Calculated properties

WIrRu2O8 [P2/m]; PBE; volume: 11.0 Å³/atom